Computed values

1. Pd5S2 (space group C2/c): r²SCAN lowest plasmon 18.78 eV
2. OsCl2F2 (space group Cmmm, #65): r²SCAN+rVV10 field gradient Vzz (Os) 5.32 ×10²¹ V/m², field gradient's asymmetry (Os) 0.74, quadrupole coupling size (Os) 111 MHz, highest NQR line (Os) 60.1 MHz
3. Sc4PtIn3 (space group P4/mmm, #123): r²SCAN field gradient Vzz (Pt) 5.95 ×10²¹ V/m², field gradient's asymmetry (Pt) 0.00
4. LiLaGe2 (space group Pnma, #62), p-type carriers: HSE06 + SOC Seebeck coefficient at 900 K (doping 1e+20 per cm³) 0 μV/K, Seebeck coefficient at 900 K (doping 1e+21 per cm³) 1 μV/K
5. HgZn2Te3 (space group Cc, #9), Zn_i: r²SCAN+rVV10 with HSE06 band edges (remark: further charges may be stable) transition level above valence band (+2/0) 0.74 eV, transition level below conduction band (+2/0) 0.69 eV
6. MnIrP (space group Pnma, #62): r²SCAN field gradient's asymmetry (Mn) 0.11, field gradient Vzz (Ir) -8.43 ×10²¹ V/m², field gradient's asymmetry (Ir) 0.14
7. Dy2Co(SO4)2(TeO3)2 (space group P-1, #2), at 300 K: r²SCAN+U frequency below which heat is carried (90%) 166 cm-1
8. Sr4Zn3 (space group R-3m, #166): r²SCAN states at the Fermi level 0.62 per eV per atom
9. FrRb2PtO4 (space group Immm, #71): r²SCAN + SOC orbital moments (spins along a, Pt) -0.002 μB, orbital moments (spins along a, O) 0.029 μB, orbital moments (spins along b, O) 0.001 μB
10. MgNi4Cu (space group F-43m), neutral Mg vacancy, Mg-rich: r²SCAN (remark: ends as another defect, in which one Ni atom has moved into the empty site) defect formation energy 2.18 eV
11. ZnSnAsP (space group R3m, #160): r²SCAN rms displacement along one axis at 0 K (Zn) 0.049 Å, rms displacement along one axis at 0 K (Sn) 0.039 Å, rms displacement along one axis at 0 K (As) 0.042 Å, rms displacement along one axis at 0 K (P) 0.050 Å
12. NiAuZn2 (space group I4/mmm, #139): r²SCAN field gradient Vzz (Au) 11.2 ×10²¹ V/m², field gradient's asymmetry (Au) 0.00
13. MgGaF6 (space group Fm-3m): r²SCAN spin wave stiffness 538 meV Å², exchange stiffness 1.9 pJ/m
14. CaSn4Te5 (space group Immm, #71), electrons as charge carriers: HSE06 + SOC highest power factor over relaxation time (with a coefficient of at least 100 microvolt per K, 600 K) 39 ×10¹⁰ W/(m K² s)
15. zinc-blende GaSb (space group F-43m), Be on Ga's site next to a vacancy of Ga: HSE06 (remark: Be_Ga–v_Ga can rearrange into a lower defect) binding energy (positive if they attract) (Fermi level at the valence band's top) -0.08 eV, binding energy (positive if they attract) (between neutral defects) -0.08 eV
16. K2OsCOBr5 (space group Pnma, #62): r²SCAN+rVV10 field gradient Vzz (Os) -60.5 ×10²¹ V/m², field gradient's asymmetry (Os) 0.06